With DFT-r2SCAN, we obtain for Mn at the (11-24)[1-100] symmetric tilt grain boundary in hcp Ru (one solute atom per 0.65 nm²) (remark: this method missed its lab check) an E_seg,min (from a bulk Ru substitutional site, negative if bound) of -0.40 eV.